With HSE06, we obtain for Cd$_2$Pb$_2$Se$_5$Sn in No. 166 a theoretical band gap of 0.8 eV.
With HISS, we obtain for the (100) surface of AuBa$_2$Se in No. 63 (11.3-Å-thick slab) a theoretical band gap of 0.0 eV.
Calculations on the (110) surface of BaHfSe$_3$ in No. 63 (10.0-Å-thick slab) with HSE06 yield a theoretical band gap of 2.2 eV.
With PBEsol+DMFT, we obtain for the (11$\bar{2}$0) surface of IrNi$_2$Sb$_6$ in No. 162 (6.6-Å-thick slab) a theoretical band gap of 0.0 eV.
Calculations on Ir$_6$NbV in No. 187 with AM05 yield a theoretical band gap of 0.0 eV.
With r2SCAN+D3(BJ), we obtain for the (11$\bar{2}$0) surface of CN$_3$Ti$_3$V in No. 160 (4.4-Å-thick slab) a theoretical band gap of 0.0 eV.
With PBEsol, we obtain for a (010) film of SiY$_3$ (~14 Å thick, outermost Y replaced by Lu) a theoretical band gap of 0.0 eV.
With HISS+SOC, we obtain for the (110) surface of HfInNiPt in No. 216 (4.5-Å-thick slab) a theoretical band gap of 0.0 eV.
With mBEEF, we obtain for the (100) surface of Al$_3$Pt in No. 62 (10.2-Å-thick slab) a theoretical band gap of 0.0 eV.
Calculations on Cu$_2$HgS$_4$Si in No. 121 with HSE06 yield a theoretical band gap of 1.6 eV.
With PBEsol, we obtain for the (001) surface of ordered RhAs$_{0.5}$Sb$_{0.5}$ in No. 14 (11.5-Å-thick slab) a theoretical band gap of 0.0 eV.
Calculations on Nb6SnGeC2 in Amm2 with r2SCAN yield a theoretical band gap of 0.0 eV.